TASK predicts that an H interstitial near where pseudomorphic Al₀.₂₅Ga₀.₇₅N meets the (0001) face of GaN (5.0 Å into the Al0.25Ga0.75N from interface 1, the Ga face, (0001), of GaN against Al0.25Ga0.75N, bonded to 1 Ga + 1 N at charge +1, bonded to 1 Al + 2 Ga at charge -1) (remark: one site in one model; one charge is only metastable; the same calculation in HSE06 missed its lab check) has an E_t − E_v (+1/0), GaN of 3.37 eV.
r2SCAN predicts that oxygen vacancy (V_O) in the vicinity of the SiO₂/GaN(11̄00) interface (4.3 Å from interface 2 in a-SiO₂, coordinated by 2 Si) (remark: one site in one model; a metastable level in HSE06; not converged with the cell's size; the same calculation in HSE06 missed its lab check) has an E_t − E_v (+2/+1), GaN of 2.14 eV.
HISS gives interstitial H near Si₃N₄-covered polar faces of GaN (0.2 Å into the amorphous Si3N4 from interface 2, the N face, (000-1), of GaN against Si3N4, bonded to 1 N at charge +1, bonded to 1 N at charge -1) (remark: one site in one model; the H stays a proton, with its electrons on the stack's own atoms; its depth differs with its charge; the same calculation in HSE06 missed its lab check) an E_t − E_v (+1/-1), GaN of 3.14 eV.
TASK gives nitrogen vacancy (V_N) in the vicinity of the Al₂O₃/GaN(0001) interface (d = 6.1 Å from interface 2 into GaN, (0001̄) N-face of GaN abutting Al₂O₃, NN: 4 Ga) (remark: one site in one model; one charge is only metastable; the same calculation in HSE06 missed its lab check) an E_t − E_v (+2/+1), GaN of -0.09 eV.
HSE06 predicts that oxygen vacancy (V_O) in the vicinity of the HfO₂/GaN(0001) interface (amorphous HfO₂ on GaN(0001) (Ga face), interface no. 1, 2.5 Å from the interface into the HfO₂, site with 3 Hf nearest neighbours) (remark: one site in one model; one charge is only metastable; a lower structure may be missing; this method missed its lab check) has an E_t − E_v (+2/+1), GaN of 3.77 eV, a CTL (+2/+1) depth below the GaN CBM of -0.56 eV, an ε(+2/+1) − E_VBM, a-HfO₂ of 4.70 eV and a separation between the amorphous HfO₂ conduction-band edge and the +2/+1 trap level, E_C − E_t of 0.86 eV.